{"compound": "Pca2_1 HfO2 (111) slab in vacuum (5 cation layers)", "system": "polarization along c, 2 F⁻ adsorbed on the positive surface and 2 O replaced by F on the negative surface per 45 Å² cell", "method": "r2SCAN+rVV10", "remark": "not checked against measurements", "energy of the parent bulk crystal relative to the bulk monoclinic (P21/c) phase [meV per cation]": 44.8, "E_vac at the face with positive polarisation charge referenced to E_vac at the face with negative polarisation charge [eV]": 0.05, "ionization potential change ΔI compared with the bare slab (bulk valence band top to vacuum level, both faces averaged) [eV]": -0.90}